Simulation summary

Ti3NbP5 (R3m)
functional: r2SCAN+rVV10
density ρ: 4.42 g/cm^3
energy relative to competing phases: 163 meV per atom
atomization energy per atom: 5.35 eV/atom
density of states at the Fermi energy: 0.57 per eV per atom

CaMg3VO5 (R3m)
functional: r2SCAN+U
magnetic moment: 0.00 μB per atom

Bi2Sb4Te3 (P-3m1)
functional: r2SCAN+rVV10
density ρ: 7.17 g/cm^3
energy relative to competing phases: 12 meV per atom
atomization energy per atom: 2.76 eV/atom
density of states at the Fermi energy: 0.04 per eV per atom

Mn2Co2C (P4/mmm)
functional: r2SCAN
density ρ: 6.98 g/cm^3
energy relative to competing phases: 212 meV per atom
atomization energy per atom: 4.64 eV/atom
density of states at the Fermi energy: 0.64 per eV per atom

BaAg3GaSe4 (C2/m)
functional: r2SCAN
density ρ: 6.32 g/cm^3
atomization energy per atom: 3.43 eV/atom

Sr5PtC2S2 (Cm)
functional: r2SCAN
formation energy from the elements: -1.13 eV/atom

GeV2O6 (P42/mnm)
functional: r2SCAN+U
maximum atomic magnetic moment μ_max: 0.81 μB
magnetic polarization J: 0.00 T
E(lowest non-FM order) − E(FM): -9 meV per magnetic atom

BaGa2TiO6 (R3m), no spin
functional: r2SCAN
V/N: 11.8 Å³/atom